DFT results

r2SCAN+rVV10 gives a surface Si atom (bonded to 2 Si, and to O and Mo of the adsorbate; 0.1 Å above the adsorbate-free surface's top heavy atom) beside reacted MoO2Cl2 (split into Cl2HMoO (with H from the slab, on Si) and O (on Si)) on H-terminated Si(100)-(2×1) (one H per dimer atom) (coverage 0.85 per nm²) (remark: other products may be lower) a bond length d(Si-Si) of 2.37 angstrom, a silicon–oxygen bond distance to the adsorbate of 1.65 angstrom and a silicon–molybdenum bond distance to the adsorbate of 2.54 angstrom.
scalar-relativistic Hartree-Fock gives the P + Se system (two neutral atoms in free space) (lowest electronic state found, spin-unrestricted) (remark: unlike r2SCAN's) a net unpaired electron count at an internuclear distance of 0.3 Å of 5.
transition-state theory on HSE06-D3(BJ)//r2SCAN+rVV10 predicts that the reaction O-H* + RuCpEt(CO)2 → O-RuEt(CO)2* + CpH (RuCpEt(CO)2 = dicarbonyl(cyclopentadienyl)(ethyl)ruthenium) at a full inhibitor layer of (dimethylamino)trimethylsilane (bound by SiMe3(NMe2) + H* → SiC3H9* + C2H7N; 0.7 per nm²) on methylated amorphous SiO2 as a model for SiOCH, with 2.8 Si–CH3 nm⁻² and 1.4 OH nm⁻² (1.45 nm² cell, gas at 10 Pa) (remark: not checked against measurements; one patch of a glass that a learned potential made; the slab may have a lower form; with estimated vibrations) has a kB T² d ln k/dT for the reaction from the adsorbed state at 250 °C of 1.66 eV, a log10 of the surface reaction rate constant relative to the adsorbed state, k in s⁻¹, T = 250 °C of -3.6, a log10 kr (reverse reaction, kr in s⁻¹) at 250 °C of 9.3, an Arrhenius desorption energy E_des of the gaseous product, T = 250 °C of 0.82 eV, a log10 of the desorption rate constant of the gaseous product in s⁻¹ at 250 °C of 9.6 and a log10 of the reaction probability per surface collision at 250 °C of -16.0.
RPBE//r2SCAN+rVV10 predicts that the reaction Hf* + F* + CH3OH(g) → Hf(OCH3)* + HF(g) at a top Hf atom (originally bonded to 6 F) on HfF4 in the amorphous phase (1.39 nm² cell) (remark: not checked against measurements; one site of one small amorphous model) has an energy of reaction for ligand uptake of 0.25 eV.
ωB97M-V//ωB97X-D3(BJ) predicts that gaseous SiEt3Cl (name: chlorotriethylsilane) (remark: not checked against measurements) has a vertical ionization potential of 9.92 eV and an adiabatic IP of 9.07 eV.
DD-PBE0 on HSE06 geometries predicts that interstitial H in HfZrO4 (Pc) (polar orthorhombic phase, Hf and Zr in alternate (001) planes, charge 0, spin 1/2, about C1 symmetry, nucleus: Zr with 7 O at 2.03 to 2.29 Å, 3.55 Å from the atom with the most spin) (remark: not checked against measurements; this charge is never the stable one) has a ⁹¹Zr nuclear quadrupole coupling constant (NQCC) of 21.1 MHz.
HSE06 on r2SCAN geometries gives an In atom (bonded to 4 O and 1 H; to 6 O without the defect; 1.95 Å from the defect) at an O vacancy holding two H (charge 0; as two H on metals; the missing O was bonded to 3 In and 1 Zn; nearest metals In at 2.1 Å, In at 2.3 Å, Zn at 2.3 Å, In at 2.4 Å and Zn at 2.9 Å) in non-crystalline InGaZnO4 (remark: such values missed their lab check, which had only other elements; a learned potential made the glass; includes a lasting rearrangement of the glass) a ¹¹⁵In quadrupolar coupling constant C_Q of -218 MHz.
rev-vdW-DF2 predicts that Ti(CH3NCH2)(N(CH3)2)2Cp adsorbed on Al-terminated Al3Ti(110) has a q_Bader(ads) of -1.71 e, a work function change upon adsorption at one adsorbate per 1.87 nm² of -0.87 eV and a top harmonic vibrational frequency of the adsorbed species of 3172 cm-1.
r2SCAN+rVV10 gives B2H6 on the bare iridium (111) surface (coverage 0.98 per nm², reacted: split into B2H3 (on Ir) and 3 × H (on Ir), 4 B-H bonds opened) (remark: this method missed its lab check) an adsorption energy with surface reaction, referenced to the gas-phase molecule (exothermic negative) of -3.26 eV.
PBEsol gives the hcp Re(0001) / fcc Cu(111) junction (listed from the bottom up, matched at 13:16 surface cells, strained by up to 0.8%, each crystal's close-packed rows turned from the last one's by 14°) (remark: the same calculation in r2SCAN missed its lab check; an idealized interface) a Wad (Cu on Re) of 3.54 J m⁻².
harmonic transition-state theory on rev-vdW-DF2 gives the reaction Ru(acac)2(CO)2* → Ru(CH3C(O)CHC(CH2)O)(acac)(CO)2* + H* on Ru(0001) precovered with 7.5 H per nm² (1.59 nm² cell, acac: acetylacetonate) (remark: this method missed its lab check on clean surfaces' barriers; may be too fast, as any rise to the separated fragments isn't counted) a log10 kf(200 °C) in s⁻¹ of 12.7, a log10 kf(300 °C) in s⁻¹ of 12.8 and a log10 kf(400 °C) in s⁻¹ of 12.9.
LAK on r2SCAN geometries gives an O vacancy (charge +1; the missing O was bonded to 1 In, 1 Ga and 1 Zn; nearest metals Ga at 1.7 Å, In at 2.0 Å, Zn at 2.5 Å, Ga at 3.2 Å and Ga at 3.5 Å) in amorphous multicomponent oxide with In, Ga and Zn cations in a mole ratio of 1:4:1 (remark: not checked against measurements; a learned potential made the glass; this form is never the stable one in HSE06) an rms width of the whole ESR spectrum from In, Ga and H hyperfine coupling of 188.8 mT, an rms EPR linewidth ΔB_rms (whole pattern, In, Ga and H hyperfine structure, top-contributing nucleus left out) of 30.5 mT and a spin participation ratio (as a fraction of a cell of about 170 atoms) of 0.049.
DD-PBE0 on HSE06 geometries predicts that a substitutional Fe impurity at the Zr site (FeZr) in monoclinic zirconium dioxide (charge +1, spin 5/2, about C1 symmetry, nucleus: O with 1 Fe at 1.96 Å and 3 Zr at 2.19 to 2.56 Å, 1.96 Å from the atom with the most spin) has a ¹⁷O isotropic hyperfine coupling constant of -4.02 MHz, an anisotropic ¹⁷O hyperfine coupling constant b (A∥ = a + 2b) of 1.66 MHz, a CQ(¹⁷O) of -4.19 MHz and a net unpaired spin inside the atomic Voronoi polyhedron of 0.037 electrons.
harmonic transition-state theory on RPBE//rev-vdW-DF2 predicts that *CH2N → *HCN + *H over Mo(111) has a log10 kf(200 °C) in s⁻¹ of 8.2, a log10 kf(300 °C) in s⁻¹ of 9.1, a log10 kf(400 °C) in s⁻¹ of 9.7 and a log10 of the reverse rate constant in s⁻¹ at 300 °C, per site at unit coverages of 4.7.
CCSD(T)//ωB97X-D3(BJ) predicts that the BCl2⁻ + NH2 channel of dissociative attachment to BCl2(NH2) in the gas phase (remark: not checked against measurements) has an Eth (thermochemical, 0 K) of 4.32 eV.
one-shot HSE06 on r2SCAN+rVV10 orbitals and geometries gives a freestanding HfO2 thin film with (111) surfaces and 4 cation layers derived from the cubic P-43m structure (bare, held to its symmetry) (remark: not checked against measurements) a parent-crystal ΔE vs. bulk monoclinic (P21/c) of 184.8 meV per cation.
r2SCAN ΔSCF gives a Ga atom (neighbours O at 1.81, 1.87, 1.87 and 1.91 Å; nearest metal Zn at 2.99 Å) in amorphous multicomponent oxide with In, Ga and Zn cations in a mole ratio of 3:1:2 (defect-free, quenched sample 7) (remark: not checked against measurements; a learned potential made the glass) a Ga 2p core-level binding energy shift relative to the Ga average in the defect-free film of 0.29 eV.
transition-state theory on optB88-vdW//r2SCAN+rVV10 (no better than guessing on published processes) gives the initial uptake of Mo(CO)6 with no inhibitor on bare Mo(110) versus β-Si3N4(0001) with 6.0 Cl and 6.0 NH per nm² (precursor at 10 Pa) (remark: r2SCAN+rVV10 missed its lab check on sticking probabilities; first steps on ideal surfaces, not a film's selectivity; this approach missed its lab check on selectivity; uptake on Mo(110) may be too high) a log10 of the uptake rate on Mo(110) over that on chlorinated Si3N4 (150 °C) of 16.4, a log10 of the uptake rate on Mo(110) over that on chlorinated Si3N4 (250 °C) of 13.9 and a log10 of the uptake rate on Mo(110) over that on chlorinated Si3N4 (350 °C) of 12.2.
LAK + Boltzmann transport with a constant mean free path predicts that monoclinic Cu5S7Sn2 (C2) (r2SCAN structure, axes b < c < a) (remark: the same calculation in r2SCAN missed its lab check) has an orientationally averaged weak-field ordinary Hall coefficient at 295 K of 12.1 ×10⁻¹⁰ m³/C.
r2SCAN+rVV10 predicts that P42/nmc HfO2 with 12.5 cation% Si layered plane by plane into adjacent cation planes normal to the polar phase's c-axis (stress-free, Hf28Si4O64 cell) (remark: the tetragonal cell is distorted, and is tetragonal only on average) has an effective CN of Si of 4.0, a d_mean(Si), bond length of 1.663 angstrom, an effective CN of Hf of 6.5, a d_mean(Hf), bond length of 2.125 angstrom, an effective CN of O of 2.7 and a d_mean(O), bond length of 2.004 angstrom.
RPBE on rescaled r2SCAN geometries gives a free-standing 1.75 nm thick (0001) film of MoP (P-6m2) (11 atomic layers, both faces Mo-terminated, 300 K, current along [11-20]) (remark: not checked against measurements) a conductance per unit width in the ballistic limit (Fermi energy shifted by -0.2 eV) of 15.0 G₀/nm, a conductance per unit width in the ballistic limit (Fermi energy shifted by -0.1 eV) of 13.8 G₀/nm, a conductance per unit width in the ballistic limit (Fermi energy shifted by +0.1 eV) of 12.3 G₀/nm and a conductance per unit width in the ballistic limit (Fermi energy shifted by +0.2 eV) of 12.9 G₀/nm.
PBEsol (partly with r2SCAN force constants) + T-matrix and Boltzmann transport predicts that interstitial Fe in 4H-SiC (P63mc) (4H polytype, neutral, 2 unpaired electrons, 1e20 defects/cm³) (remark: the same calculation in r2SCAN missed its lab check; leaves out scattering by the defect's spin or reorientation; from a small supercell, whose images affect the defect strongly; rough, as its distortion may be an artifact of one k-point) has a κ_lat perpendicular to c at 300 K of 156 W m⁻¹ K⁻¹ and a c-axis lattice thermal conductivity κL at 300 K of 141 W m⁻¹ K⁻¹.
RPBE predicts that cubic RuAl (ruthenium aluminide) (Pm-3m) (under a constant hydrostatic tension of 2 GPa, in shear on (110) along [001], other stresses relaxed, stress and strain counted from the hydrostatic state) (remark: not checked against measurements; in r2SCAN an instability sets in before the peak) has an ideal shear strength (ISS) taken as the first peak in true stress of 15.5 GPa and a γ_eng at τ_peak of 21 %.
LAK on r2SCAN geometries gives an In atom (bonded to 5 O at 2.07 to 2.27 Å) in amorphous multicomponent oxide with In, Ga and Zn cations in a mole ratio of 3:1:1 (defect-free, quenched sample 2) (remark: such values missed their lab check, which had only other elements; a learned potential made the glass) a ¹¹⁵In quadrupolar coupling constant C_Q of 295 MHz.